Within r²SCAN, zinc-blende CdTe [F-43m] (temperature: 300) is found to have a lattice thermal conductivity along c at 300 K by the Boltzmann equation in r2SCAN of 6.09 W/(m K). As measured, it has a thermal conductivity of 0.06 W/(cm K) (298 K, approximate value).